Q: What does HSE06 give for Ba2ZrTiO6 (P4/mmm)?
A: The calculated lowest direct bandgap is 3.846 eV.

Q: What does LDA give for CrBr2 (C2/m) (at 3 GPa) (remark: not the ground state; doubtful: it relaxed to a cell whose proportions differ from the given one's by over 8%)?
A: The volume per atom is 21.7 Å^3/atom.

Q: What does LDA give for Al (Fm-3m)?
A: The electronic DOS in a window of about ±0.2 eV centered on the Fermi energy is 0.378 states/eV per atom, the average band velocity magnitude at EF is 14.95 10⁵ m/s, the G_Hill is 35.92 GPa, the Young's modulus (Voigt–Reuss–Hill average) is 94.36 GPa, the elastic constant C11 is 125.7 GPa and the elastic constant C12 is 63.61 GPa.
In the lab, it shows a shear modulus of 26 GPa (fcc), a Young's modulus of 70 GPa (thin rod), a C11 of 106.8 GPa (fcc, single crystal) and a C12 of 62 GPa (fcc).

Task: estimate the HSE06 result for Rb2NaInF6 (Fm-3m).
Answer: calculated lowest direct bandgap 7.778 eV